DFT results

monoclinic TiHfZn2N4 [P2/m, monoclinic] by DFT-HSE06 => avg. distance from Zn to its 6 NNs 2.248 angstrom
Zn2PbSnS4 [P2/m] by DFT-r2SCAN => avg. distance from Zn to its 6 NNs 2.595 angstrom
monoclinic CdZnN4F4 [C2/m, monoclinic] by r2SCAN+D3(BJ) => avg. distance from Zn to its 6 NNs 2.067 angstrom, avg. distance from Cd to its 6 NNs 2.241 angstrom